At the GGA-PBEsol level, Mo2ZrCN2 (P3m1) shows an elastic constant C33 of 428.0 GPa, an elastic constant C44 of 114.3 GPa, a Drude plasma energy (mean over directions) of 5.181 eV, a Drude plasma energy (in the basal plane) of 5.919 eV, a Drude plasma energy (along c) of 3.233 eV and a resistivity times mean free path, ρλ (mean over directions) of 9.094 10⁻¹⁶ Ω m².
According to PBE+D3(BJ), cadmium monoxide (Fm-3m) (remark: doubtful) has a density of states within about 0.2 eV of the Fermi level of 0.044 states/eV per atom.
At the PET-OMAD-S (machine-learned potential) level, Ir3RhAl4 (Im-3m) shows a shear modulus (Hill average) of 110.6 GPa, a Young's modulus (Hill average) of 284.0 GPa, a highest zone-centre vibration of the computed cell of 342.1 cm⁻¹, an energy of mixing from IrAl and RhAl in the Pm-3m structure of -2.934 meV/atom, a Poisson's ratio (Hill average) of 0.284 and a longitudinal speed of sound in a polycrystal of 5.457 km/s.
According to GGA-PBEsol, V2TlS2 (I4/mmm) has a density of 6.739 g/cm³, a mean distance to the nearest neighbour of 2.539 Å, a lattice constant a of 3.557 Å, a lattice constant c of 14.43 Å and a mean distance from the V site to its 4 nearest neighbours of 2.363 Å.
At the GGA-PBEsol level, W3Re2 (R-3m) shows an elastic constant C33 of 591.2 GPa, an elastic constant C44 of 150.9 GPa, a Drude plasma energy (mean over directions) of 7.938 eV, a Drude plasma energy (in the basal plane) of 8.134 eV, a Drude plasma energy (along c) of 7.532 eV and a resistivity times mean free path, ρλ (mean over directions) of 6.025 10⁻¹⁶ Ω m².
At the PBE+D3(BJ) level, Al2AsSb (P-4m2) shows a calculated smallest direct gap of 0.707 eV.
At the GGA-PBEsol level, BaSi (Cmcm) (remark: doubtful) shows a mean Fermi velocity of 2.836 10⁵ m/s.
According to GGA-PBEsol, B2 TiRu has a resistivity at 300 K of 5.1 μΩ cm.